First-principles data

Within rev-vdW-DF2, WO(C2H5)Cl3_ads on tungsten (110) (remark: some starts fell apart, so it may be short-lived) is found to have a shortest W-W bond length at the adsorbate/surface interface of 2.57 angstrom, a shortest C-W distance (adsorbate C, surface W) of 2.54 angstrom, a shortest H-W distance (adsorbate H, surface W) of 1.96 angstrom, a shortest Cl-W distance (adsorbate Cl, surface W) of 2.55 angstrom, a shortest O-W distance (adsorbate O, surface W) of 2.09 angstrom and an internal W-C bond length of the adsorbate of 2.14 angstrom.